Computed values

r2SCAN+rVV10 run on Li2IrCl6 (lithium hexachloroiridate(IV)) (space group R-3, No. 148) finished: density of states within about 0.2 eV of the Fermi level = 0.471 states/eV per atom, spin polarisation near the Fermi level = -83.87 %, largest spin moment on one atom = 0.557 μB
r²SCAN run on CuPdLa2Ge2 (11-20) surface (space group P-6m2, No. 187), 8.6 Å thick layer finished: work function = 3.80 eV
PBEsol run on VMgO3 (110) surface (space group Cmcm, No. 63), 4.7 Å thick layer finished: ionization potential = 4.65 eV
SevenNet-0 (machine-learned potential) run on KIBr6 (space group P-1, No. 2), neutral O interstitial (O_i), 24-atom supercell, referenced to the pure elements finished: formation energy = 0.17 eV